DFT results

r2SCAN+rVV10 gives Br₅I₂LaRa₂ (P2₁/m) a lowest optical vibration of 25 cm⁻¹ and a top vibration frequency of 176 cm⁻¹. r2SCAN+rVV10 gives ClF₃Hf (P1̄) a lowest optical vibration of 74 cm⁻¹, a highest vibration at Γ, with the longitudinal shift of 565 cm⁻¹, a total width of the hyperbolic ranges of 329 cm⁻¹ and a lowest polar vibration of 80 cm⁻¹. r2SCAN+rVV10 gives PrYCl6 (P-6) a lowest optical vibration of 98 cm⁻¹, a lowest polar vibration of 167 cm⁻¹ and a width of negative permittivity between 30 and 330 cm⁻¹ of 82 cm⁻¹. r2SCAN+rVV10 gives CdZrO₃ (cadmium zirconium oxide) (Pnma) a lowest optical vibration of -23 cm⁻¹ and a highest vibration at Γ, with the longitudinal shift of 759 cm⁻¹. r2SCAN+rVV10 gives KBSe2 (Fddd) a lowest optical vibration of 28 cm⁻¹, a highest vibration at Γ, with the longitudinal shift of 701 cm⁻¹ and a frequency of K in step with its own copies of 95 cm⁻¹. r2SCAN+rVV10 gives TlScSe2 (R-3m) a lowest optical vibration of 48 cm⁻¹, a highest vibration at Γ, with the longitudinal shift of 296 cm⁻¹ and a total width of the hyperbolic ranges of 159 cm⁻¹. r2SCAN+rVV10 predicts that H₄I₃NNa₂ (Cm) has a lowest optical vibration of 36 cm⁻¹, a highest vibration at Γ, with the longitudinal shift of 3495 cm⁻¹ and a frequency of Na in step with its own copies of 116 cm⁻¹. r2SCAN+rVV10 predicts that cotunnite (Cl₂Pb) (Pnma) has a lowest optical vibration of 26 cm⁻¹ and a highest vibration at Γ, with the longitudinal shift of 226 cm⁻¹. r2SCAN+rVV10 predicts that In₂S₃ (indium sulfide) (Fddd) has a lowest optical vibration of 47 cm⁻¹ and a highest vibration at Γ, with the longitudinal shift of 316 cm⁻¹. r2SCAN+rVV10 predicts that Pb₂Se₂SnTe (P3̄m1) has a lowest optical vibration of -16 cm⁻¹ and a highest vibration at Γ, with the longitudinal shift of 145 cm⁻¹. r2SCAN+rVV10 predicts that Tl₂SrI₄ (thallium strontium iodide) (I4/mmm) has a lowest optical vibration of 28 cm⁻¹ and a top vibration frequency of 124 cm⁻¹. r2SCAN+D4 gives Nb2Mo2O11 (C2/m) a lowest optical vibration of 46 cm⁻¹, a highest vibration at Γ, with the longitudinal shift of 1056 cm⁻¹, a total width of the hyperbolic ranges of 728 cm⁻¹ and a lowest polar vibration of 163 cm⁻¹. r2SCAN+rVV10 gives InTeBr (P21/c) a lowest optical vibration of 29 cm⁻¹ and a highest vibration at Γ, with the longitudinal shift of 224 cm⁻¹. r2SCAN+rVV10 gives B₃O₆Y (Ibam) a lowest optical vibration of 45 cm⁻¹, a highest vibration at Γ, with the longitudinal shift of 1555 cm⁻¹, a total width of the hyperbolic ranges of 754 cm⁻¹ and a lowest polar vibration of 163 cm⁻¹. r2SCAN+rVV10 gives ScVO4 (P2/c) a lowest optical vibration of 94 cm⁻¹ and a highest vibration at Γ, with the longitudinal shift of 916 cm⁻¹. r2SCAN+rVV10 gives Pb₄HgTe₅ (lead mercury telluride) (P3m1) a lowest optical vibration of 14 cm⁻¹ and a highest vibration at Γ, with the longitudinal shift of 159 cm⁻¹.